First-principles data

Q: What does r2SCAN on HSE06 geometries give for La on Al's site next to Zn on Al's site in alpha-Al2O3 (R-3c) (charge 0, spin 1/2, about C1 symmetry)?
A: The spin population summed over all Al atoms is -0.01 electrons, the spin population summed over all La atoms is 0.03 electrons, the spin population summed over all O atoms is 0.97 electrons and the spin population summed over all Zn atoms is 0.01 electrons.

Task: estimate the hybrid DFT (HSE06) result for a pair made of substitutional boron on the aluminum site and substitutional calcium on the aluminum site in 2H-AlN (q = +1, S = 1, approximate C1 symmetry).
Answer: spin population summed over all Al atoms 0.00 electrons, spin population summed over all B atoms 0.00 electrons, spin population summed over all Ca atoms 0.05 electrons and spin population summed over all N atoms 1.95 electrons